formula, case, theory, remark, "lower bound on the uptake rate on W(110) relative to that on Si3N4 at 150 °C, as log10", upper limit of log10 of the uptake rate on W(110) over that on Si3N4 at 150 °C
bare W(110) versus amorphous Si3N4 with 4.3 NH2 and 4.3 NH per nm², "initial uptake of Mo(C6H6)2 after the inhibitor acetic acid (100 Pa; a full layer wherever it stays), at 10 Pa precursor", transition-state theory on optB88-vdW//r2SCAN+rVV10 (no better than guessing on published processes), "r2SCAN+rVV10 missed its lab check on sticking probabilities; first steps on ideal surfaces, not a film's selectivity; one patch of a glass that a learned potential made; the limits are for a further step that takes 1 s or no time; the slab has a lower form; this approach missed its lab check on selectivity; uptake on Si3N4 is rough; uptake on W(110) is rough", -21.1, -11.2